{"compound": "MgAg2", "space_group": "Cmcm", "system": "at 8 GPa", "method": "PW91", "calculated band gap [eV]": 0.00}
{"compound": "GaAl5P3Sb3", "space_group": "Cm, No. 8", "system": "uniaxial strain ∥ [010]: +1%", "method": "PET-OMat-S (machine-learned potential)", "volume [Å³ per atom]": 25.5}
{"compound": "ZnPb3", "space_group": "I4/mmm", "method": "MACE-MPA-0 (machine-learned potential)", "energy relative to the Fm-3m structure [meV/atom]": -15.68}
{"compound": "ruthenium diselenide (RuSe2)", "space_group": "Pnnm, No. 58", "method": "DFT-PBEsol", "bulk modulus [GPa]": 150}
{"compound": "RbAu3PI", "space_group": "P3m1, No. 156", "method": "GW (G0W0@PBE)", "calculated band gap [eV]": 0.31}
{"compound": "NaLi2Bi3S6", "space_group": "C2/m, No. 12", "system": "-1.5% isotropic strain within the (010) plane", "method": "PBE+D4", "hole mass (harmonic mean over directions) [m_e]": 1.113, "energy relative to the unstrained cell [meV/atom]": 2.913, "mean in-plane stress, positive in tension [GPa]": -1.458}
{"compound": "L10 PdZn", "system": "[001] axis strained by +1.6%, remaining dimensions unchanged", "method": "rVV10", "density of states within about 0.2 eV of the Fermi level [states/eV per atom]": 0.226, "mean Fermi velocity [10⁵ m/s]": 11.08, "energy relative to the unstrained cell [meV/atom]": 1.715, "uniaxial stress, positive in tension [GPa]": 2.482}
{"compound": "half-Heusler IrMnSb", "space_group": "F-43m", "system": "+1.2% uniaxial strain along [001]", "method": "DFT-PBEsol", "density of states within about 0.2 eV of the Fermi level [states/eV per atom]": 0.439, "mean Fermi velocity [10⁵ m/s]": 4.241, "spin polarisation near the Fermi level [%]": 64.28, "largest spin moment on one atom [μB]": 3.209, "energy relative to the unstrained cell [meV/atom]": 0.900, "uniaxial stress, positive in tension [GPa]": 1.285}
{"compound": "Mg3H4O5", "space_group": "P-3m1, No. 164", "method": "PBEsol+D3", "calculated band gap [eV]": 3.98}
{"compound": "RhCoAl2", "space_group": "Fm-3m, No. 225", "method": "DFT (LDA)", "density of states within about 0.2 eV of the Fermi level [states/eV per atom]": 0.380, "mean Fermi velocity [10⁵ m/s]": 3.921}
{"compound": "HgMn2SeTe2", "space_group": "P3m1, No. 156", "method": "revPBE", "remark": "not the ground state", "calculated band gap [eV]": 0.00}
{"compound": "LaLuZr2O7", "space_group": "Imma, No. 74", "method": "DFT-PBE", "calculated smallest direct gap [eV]": 3.122}